First-principles data

Fr2MgF4 (I4/mmm) was studied in HISS, where its electron effective mass m* equals 0.40 mₑ.
Within r²SCAN, PbReF6 (R-3) is found to have an a of 5.396 Å and a c of 15.82 Å.
Ta3Al2C(001) surface (P4_132) (slab thickness = 3.5 Å) was studied in HSE06 (remark: doubtful: it includes the strain energy of another functional's geometry), where its surface energy σ equals 3.08 J/m^2.
The point defect Cd_Tl in CrVO4-type TlPO4 (1 in every 6 substituted) was studied in HSE06, where its calculated widest band gap in the vicinity of the Fermi level equals 2.613 eV and its calculated ε(lowest unoccupied) − ε(highest occupied) equals 0.000 eV.
Within PET-OMAD-S+D3(BJ) (machine-learned potential), the point defect V_In[0] (site 4 of 5) in In5Al3PSb7 (Pm) (32-atom supercell, referenced to the pure elements) is found to have a formation energy of 2.35 eV.
Cu2Ga4P2SeS3 (C2) was studied in r²SCAN, where its atomic volume equals 19.7 Å³/atom.
Within SevenNet-l3i5 (machine-learned potential), Sc2SnN (R-3m) is found to have a formation enthalpy of -1.36 eV/atom.
Within LDA, a (001) thin film of SrPd4Bi2 (approximately 11 Å thick, indexed in the unit cell of the ordered structure) is found to have a D(E) averaged from about 0.2 eV below to about 0.2 eV above EF of 0.649 states/eV per atom.
Within LDA, Cu2GeS3 (Cmc2_1) (remark: doubtful) is found to have a directionally averaged hole effective mass (harmonic mean) of 0.855 mₑ.
Within SOGGA, CuSbS (Pnma) is found to have a calculated bandgap energy of 0.00 eV.
Tl2PdCl3Br (Amm2) was studied in HSE06 (remark: doubtful), where its calculated widest band gap in the vicinity of the Fermi level equals 2.255 eV.
Within rev-vdW-DF2, Ag4Sn(101) surface (I4/m) (slab thickness = 10.6 Å) is found to have a D(E) averaged from about 0.2 eV below to about 0.2 eV above EF of 0.302 states/eV per atom.